Simulation summary

crystal & symmetry & functional & energy separation between the two highest valence bands [eV] \\
\hline
Ca₃SbP & Cmcm, #63 & r²SCAN+rVV10 & 0.00 \\
C8H15Cl3HgN2 & Cc & r²SCAN+rVV10 & 0.13 \\